{"compound": "transition state for the gas-phase protolysis reaction Ir(CH₃O)₂F₄ + CH₃OH → Ir(CH₃O)₃F₃ + HF", "system": "quartet pathway", "method": "ωB97X-D3(BJ)", "imaginary frequency ν‡ (absolute value) [cm-1]": 144, "Hirshfeld charge of the first reactant fragment [e]": -0.29, "fragment spin population of reactant 1": 2.00}
{"compound": "the transition state of the gas-phase silylation IrCl(CO)3 + SiHCl3 → Ir(SiCl3)(CO)3 + HCl", "system": "singlet path, step 1 of 2", "method": "ωB97X-D3(BJ)", "imaginary frequency ν‡ (absolute value) [cm-1]": 104, "bond length d_Ir–H of the additional bond between the two reacting species [Å]": 1.84, "Mayer bond order (MBO) of the additional Ir–H bond linking the reactants": 0.20, "Hirshfeld charge of the first reactant fragment [e]": 0.05}
{"compound": "transition state for the gas-phase protolysis reaction SiH₂Cl₂ + CH₃SH → SiHCl₂SCH₃ + H₂", "system": "reaction path with spin multiplicity 1", "method": "ωB97X-D3(BJ)", "imaginary frequency ν‡ (absolute value) [cm-1]": 1333, "bond length d_Si–H of the additional bond between the two reacting species [Å]": 1.98, "Mayer bond order (MBO) of the additional Si–H bond linking the reactants": 0.13, "Hirshfeld charge of the first reactant fragment [e]": -0.23}
{"compound": "the transition state of the gas-phase protolysis Ru(Me-amd)2(CO)2 + HI → Ru(Me-amd)I(CO)2 + HMe-amd", "system": "singlet path, step 2 of 2; HMe-amd: N,N'-dimethylacetamidine, Me-amd: N,N'-dimethylacetamidinate", "method": "ωB97X-D3(BJ)", "imaginary frequency ν‡ (absolute value) [cm-1]": 98, "Hirshfeld charge of the first reactant fragment [e]": 0.45}
{"compound": "gas-phase ligand-exchange TS for HfCl₄ + GeH₄ → HfHCl₃ + GeH₃Cl", "system": "reaction path with spin multiplicity 1", "method": "ωB97X-D3(BJ)", "imaginary frequency ν‡ (absolute value) [cm-1]": 190, "bond length d_Hf–Ge of the additional bond between the two reacting species [Å]": 2.93, "Mayer bond order (MBO) of the additional Hf–Ge bond linking the reactants": 0.29, "Hirshfeld charge of the first reactant fragment [e]": -0.13}
{"compound": "transition state 3 in the aqueous-phase Ti–O scission of the TiO₂ model cluster TiF₃-OTi(OH)₃ by HCl", "system": "3 further explicit waters, etchant at 1 mol/L, its parts already together, a path on which the metal first binds the new group; at this point: Ti-O breaks", "method": "B3LYP-D4/C-PCM", "imaginary frequency (absolute value) [cm-1]": 51}
{"compound": "transition state of the gas-phase reaction MoOCl4 + Si(OCH3)(OSiH3)3 → Mo(OSi(OSiH3)3)(CH3O)Cl4", "system": "singlet path; second reactant: a molecular model of a methoxy group; surface modeled: silica", "method": "ωB97X-V", "imaginary frequency ν‡ (absolute value) [cm-1]": 75, "Hirshfeld charge of the first reactant fragment [e]": 0.02}
{"compound": "the transition state of the gas-phase ligand exchange NbF5 + GeH4 → NbHF4 + GeH3F", "system": "singlet path", "method": "ωB97X-D3(BJ)", "imaginary frequency ν‡ (absolute value) [cm-1]": 303, "bond length d_Nb–Ge of the additional bond between the two reacting species [Å]": 3.17, "Mayer bond order (MBO) of the additional Nb–Ge bond linking the reactants": 0.18, "Hirshfeld charge of the first reactant fragment [e]": -0.13}
{"compound": "the transition state of the gas-phase abstraction RhCl(CO)2 + GeH3 → Rh(CO)2 + GeH3Cl", "system": "doublet path", "method": "ωB97X-D3(BJ)", "imaginary frequency ν‡ (absolute value) [cm-1]": 117, "bond length d_Rh–Ge of the additional bond between the two reacting species [Å]": 2.61, "Mayer bond order (MBO) of the additional Rh–Ge bond linking the reactants": 0.41, "Hirshfeld charge of the first reactant fragment [e]": -0.12, "fragment spin population of reactant 1": 0.70}
{"compound": "transition state of the gas-phase ligand exchange Ru(CH3)Cp(CO)2 + Al(CH3)3 → Ru(CH3)2(CO)2 + Al(CH3)2Cp", "system": "2-step reaction in the singlet state, step 1", "method": "ωB97X-D3(BJ)", "imaginary frequency ν‡ (absolute value) [cm-1]": 136, "Hirshfeld charge of the first reactant fragment [e]": 0.22}
{"compound": "second transition state in the aqueous cleavage of the Hf-O bond of Hf(OH)3-OY(OH)2(H2O) (a cluster model of doped or mixed HfO2) by F⁻", "system": "3 further explicit waters, etchant at 1 mol/L, a path on which the metal first binds the new group; at this point: Hf-O breaks", "method": "B3LYP-D4/C-PCM", "imaginary frequency (absolute value) [cm-1]": 78}
{"compound": "transition state of the gas-phase silylation Rh(hfac)(CO)2 + SiHCl3 → Rh(SiCl3)(CO)2 + Hhfac", "system": "singlet path, step 1 of 2; Hhfac: hexafluoroacetylacetone (enol), hfac: hexafluoroacetylacetonate", "method": "ωB97X-D3(BJ)", "imaginary frequency ν‡ (absolute value) [cm-1]": 128, "bond length d_Rh–H of the additional bond between the two reacting species [Å]": 1.81, "Mayer bond order (MBO) of the additional Rh–H bond linking the reactants": 0.36, "Hirshfeld charge of the first reactant fragment [e]": 0.07}
{"compound": "the transition state of the gas-phase protolysis GeCl(OH)3 + H2O → Ge(OH)4 + HCl", "system": "singlet path", "method": "ωB97X-D3(BJ)", "imaginary frequency ν‡ (absolute value) [cm-1]": 107, "Hirshfeld charge of the first reactant fragment [e]": -0.22}
{"compound": "transition state of the gas-phase ligand exchange Rh(C2H4)2(acac) + SiH2Cl2 → Rh(C2H4)2Cl + SiH2ClOC(CH3)(CHC(CH3)(O))", "system": "singlet path; acac: acetylacetonate", "method": "ωB97X-D3(BJ)", "imaginary frequency ν‡ (absolute value) [cm-1]": 114, "Hirshfeld charge of the first reactant fragment [e]": 0.26}
{"compound": "transition state of the gas-phase reaction MoO2Br2 + Si(OH)3(Si(OH)3) → MoO2(Si(OH)3)Br + SiBr(OH)3", "system": "singlet path; second reactant: a molecular model of an oxygen vacancy, which is an Si-Si bond; surface modeled: silica", "method": "ωB97X-V", "remark": "another of the model's groups binds in the highest saddle, which may lie too low", "imaginary frequency ν‡ (absolute value) [cm-1]": 104, "bond length d_Mo–Si of the additional bond between the two reacting species [Å]": 2.86, "Mayer bond order (MBO) of the additional Mo–Si bond linking the reactants": 0.41, "bond length d_Mo–O of the additional bond between the two reacting species [Å]": 2.40, "Mayer bond order (MBO) of the additional Mo–O bond linking the reactants": 0.23, "Hirshfeld charge of the first reactant fragment [e]": -0.28}
{"compound": "first saddle point on the reaction path for Mo–O bond rupture by HCl in water-solvated MoO₂(OH)-OMoO₂OH (cluster model for MoO₃)", "system": "3 further explicit waters, etchant at 1 mol/L, its parts already together, a path on which the metal first binds the new group; at this point: Mo-Cl forms", "method": "B3LYP-D4/C-PCM", "imaginary frequency (absolute value) [cm-1]": 137}
{"compound": "transition state of the gas-phase protolysis NiH(tmeda)Cl + H2 → NiH2(tmeda) + HCl", "system": "singlet path; tmeda: tetramethylethylenediamine", "method": "ωB97X-D3(BJ)", "imaginary frequency ν‡ (absolute value) [cm-1]": 462, "bond length d_Ni–H of the additional bond between the two reacting species [Å]": 1.74, "Mayer bond order (MBO) of the additional Ni–H bond linking the reactants": 0.19, "Hirshfeld charge of the first reactant fragment [e]": 0.00}
{"compound": "fourth transition state in the aqueous cleavage of the Si-N bond of Si(NH₂)₃-NH₂ (a cluster model of silicon nitride) by water (helped by H₃PO₄)", "system": "3 further explicit waters, etchant at 1 mol/L, associative path; at this point: Si-N breaks", "method": "B3LYP-D4/C-PCM", "imaginary frequency (absolute value) [cm-1]": 94}
{"compound": "transition state of the gas-phase oxidative addition Ir(Me-amd)(CO)2 + N2H4 → Ir(Me-amd)(NH2)2(CO)2", "system": "singlet path; Me-amd: N,N'-dimethylacetamidinate", "method": "ωB97X-D3(BJ)", "remark": "spin-contaminated", "imaginary frequency ν‡ (absolute value) [cm-1]": 823, "Hirshfeld charge of the first reactant fragment [e]": -0.06, "magnitude of the net spin population on the first reactant's atoms": 0.33}
{"compound": "transition state for the gas-phase protolysis reaction TaBr₄Cl + HCl → TaBr₃Cl₂ + HBr", "system": "reaction path with spin multiplicity 1", "method": "ωB97X-D3(BJ)", "imaginary frequency ν‡ (absolute value) [cm-1]": 554, "Hirshfeld charge of the first reactant fragment [e]": 0.00}
{"compound": "the transition state of the gas-phase protolysis YCl3 + HCOOH → Y(HCOO)Cl2 + HCl", "system": "singlet path", "method": "ωB97X-D3(BJ)", "imaginary frequency ν‡ (absolute value) [cm-1]": 249, "Hirshfeld charge of the first reactant fragment [e]": 0.06}
{"compound": "transition state for the gas-phase protolysis reaction WO₂Cl₂ + PH₃ → WO₂(PH₂)Cl + HCl", "system": "reaction path with spin multiplicity 1", "method": "ωB97X-D3(BJ)", "imaginary frequency ν‡ (absolute value) [cm-1]": 735, "Hirshfeld charge of the first reactant fragment [e]": -0.16}
{"compound": "gas-phase MoCl₄ + H₂S → MoH(SH)Cl₄ oxidative addition transition state", "system": "reaction path with spin multiplicity 1", "method": "ωB97X-D3(BJ)", "imaginary frequency ν‡ (absolute value) [cm-1]": 188, "Hirshfeld charge of the first reactant fragment [e]": -0.04}
{"compound": "transition state for the gas-phase protolysis reaction MoOCl₃F + HF → MoOCl₂F₂ + HCl", "system": "reaction path with spin multiplicity 1", "method": "ωB97X-D3(BJ)", "imaginary frequency ν‡ (absolute value) [cm-1]": 490, "Hirshfeld charge of the first reactant fragment [e]": 0.05}